r²SCAN gives Na on Al's site in Al7BN8 (space group Cm) (an ordered alloy, on the 4b site with 4 N neighbours at a mean 1.90 Å) (remark: this charge state isn't settled) a net atomic charge of Na from Bader analysis, defect charge state +2 of 0.83 e, a net atomic charge of Na from Bader analysis, defect charge state +1 of 0.82 e and a net atomic charge of Na from Bader analysis, defect charge state -2 of 0.81 e.